First-principles data

Within PBE, lithium metaantimonate (LiSbO3) [#148] (-3% biaxial strain in the (11-20) plane) is found to have a theoretical VBM–CBM gap of 2.85 eV.
Within HSE06@PBE, WSTe [#186] is found to have a theoretical VBM–CBM gap of 1.00 eV.
Ga2Al3N2As3 [Cm] was studied in PBE, where its theoretical VBM–CBM gap equals 0.00 eV.
Within r2SCAN+rVV10, tin antimonide (SnSb) [#191] is found to have a theoretical VBM–CBM gap of 0.00 eV. Experimentally, SnSb (phase not stated) has a band gap of 0 eV (a metal, no gap).